Calculated properties

interstitial C near the interface between nitrided SiO2 and the polar faces of 4H-SiC (5.6 Å into the amorphous SiO2 from interface 2, the C face, (000-1), of 4H-SiC against nitrided SiO2, bonded to 2 O + 1 Si at charge +2, bonded to 1 O + 2 Si at charge -2, Fermi level at the VBM of 4H-SiC, against graphite) was studied in HSE06 (remark: one site in one model; not checked against measurements), where its defect formation energy E_f for q = +1 equals 3.56 eV.